[r2SCAN+U] Ag₂Mn₃O₈ (C2/m): average atomic basin volume of silver from Bader analysis = 16.2 Å³, average atomic basin volume of manganese from Bader analysis = 6.7 Å³, average atomic basin volume of oxygen from Bader analysis = 11.7 Å³
[r²SCAN] ScNi₄Ga₂ (Fmmm): average atomic basin volume of scandium from Bader analysis = 10.6 Å³, average atomic basin volume of nickel from Bader analysis = 13.1 Å³, average atomic basin volume of gallium from Bader analysis = 13.8 Å³
[r²SCAN] Ca₃Pd₄Sb₄ (Immm): average atomic basin volume of calcium from Bader analysis = 13.9 Å³, average atomic basin volume of palladium from Bader analysis = 21.5 Å³, average atomic basin volume of antimony from Bader analysis = 29.0 Å³
[r²SCAN] Zr₅Co₄Ru (P4/mmm): average atomic basin volume of zirconium from Bader analysis = 14.2 Å³, average atomic basin volume of cobalt from Bader analysis = 18.6 Å³, average atomic basin volume of ruthenium from Bader analysis = 21.8 Å³
[r²SCAN] CaLa₄Al₅ (P4/mmm): average atomic basin volume of calcium from Bader analysis = 14.8 Å³, average atomic basin volume of lanthanum from Bader analysis = 25.5 Å³, average atomic basin volume of aluminum from Bader analysis = 31.2 Å³
[r²SCAN] HfZr₂Pt (Imm2): average atomic basin volume of hafnium from Bader analysis = 18.9 Å³, average atomic basin volume of zirconium from Bader analysis = 17.0 Å³, average atomic basin volume of platinum from Bader analysis = 27.7 Å³
[r²SCAN] Co₃S₄ (C2/m): average atomic basin volume of cobalt from Bader analysis = 9.3 Å³, average atomic basin volume of sulfur from Bader analysis = 18.5 Å³
[r2SCAN+rVV10] Cs₂Ag₂USe₄ (C2/m): average atomic basin volume of cesium from Bader analysis = 36.7 Å³, average atomic basin volume of silver from Bader analysis = 20.3 Å³, average atomic basin volume of uranium from Bader analysis = 20.9 Å³, average atomic basin volume of selenium from Bader analysis = 32.8 Å³
[r²SCAN] Ni₃Pt₂ (Pm): average atomic basin volume of nickel from Bader analysis = 10.5 Å³, average atomic basin volume of platinum from Bader analysis = 16.2 Å³
[r2SCAN+U] Tl₂Ra₂Ca₂Cu₃O₁₀ (Imm2): average atomic basin volume of thallium from Bader analysis = 19.3 Å³, average atomic basin volume of radium from Bader analysis = 25.5 Å³, average atomic basin volume of calcium from Bader analysis = 11.1 Å³, average atomic basin volume of copper from Bader analysis = 10.8 Å³, average atomic basin volume of oxygen from Bader analysis = 13.4 Å³
[r²SCAN] Y₂Ni₃Ge (R-3m): average atomic basin volume of yttrium from Bader analysis = 14.7 Å³, average atomic basin volume of nickel from Bader analysis = 15.9 Å³, average atomic basin volume of germanium from Bader analysis = 18.5 Å³
[r2SCAN+U] Bi₄CoFe₃O₈(AsO₄)₄ (P-1): average atomic basin volume of bismuth from Bader analysis = 16.2 Å³, average atomic basin volume of cobalt from Bader analysis = 7.6 Å³, average atomic basin volume of iron from Bader analysis = 7.8 Å³, average atomic basin volume of arsenic from Bader analysis = 7.6 Å³, average atomic basin volume of oxygen from Bader analysis = 14.1 Å³